Simulation summary

formula  symmetry  case  functional  remark  result
corundum (Al2O3)  -  point defect N_{i}, charge 0, spin 1/2, about C1 symmetry, nucleus: O with 4 Al at 1.86 to 1.99 Å, 2.52 Å from the atom with the most spin  HSE06 hybrid DFT  -  isotropic ¹⁷O hyperfine constant A_iso -4.60 MHz; ¹⁷O axial hyperfine parameter b with A∥ = a + 2b -1.87 MHz; e²qQ/h for ¹⁷O 2.19 MHz; η_EFG 0.55; Voronoi spin population of the atom 0.009 electrons; s contribution to the site's PAW-sphere spin magnetisation 0.001 electrons
alpha-quartz SiO2  P3_221  Zr_{Si}–V_{O}, charge -1, spin 1/2, about C1 symmetry, nucleus: O with 2 Si at 1.59 to 1.68 Å, 3.81 Å from the atom with the most spin  PBEsol on HSE06 geometries  -  isotropic ¹⁷O hyperfine constant A_iso -19.0 MHz; ¹⁷O axial hyperfine parameter b with A∥ = a + 2b -1.83 MHz; e²qQ/h for ¹⁷O -4.74 MHz; Voronoi spin population of the atom 0.018 electrons
polar orthorhombic HfO2  Pca2_1  point defect Si_{Hf}, charge -1, spin 1/2, about C1 symmetry, nucleus: O with 3 Hf at 2.06 to 2.12 Å, 2.79 Å from the atom with the most spin  DD-PBE0 on HSE06 geometries  the electron may be partly the host's own  isotropic ¹⁷O hyperfine constant A_iso -24.0 MHz; ¹⁷O axial hyperfine parameter b with A∥ = a + 2b -3.55 MHz; e²qQ/h for ¹⁷O 1.57 MHz; Voronoi spin population of the atom 0.041 electrons
beta-Ga2O3  C2/m  point defect C_{O}, charge +1, spin 1/2, on the O site with 3 Ga at a mean 1.87 Å, about Cs symmetry, nucleus: O with 4 Ga at 1.83 to 2.10 Å, 2.72 Å from the atom with the most spin, mean of 2 alike  PBEsol on HSE06 geometries  this charge is never the stable one  isotropic ¹⁷O hyperfine constant A_iso -10.2 MHz; ¹⁷O axial hyperfine parameter b with A∥ = a + 2b -8.13 MHz; e²qQ/h for ¹⁷O -2.50 MHz; Voronoi spin population of the atom 0.049 electrons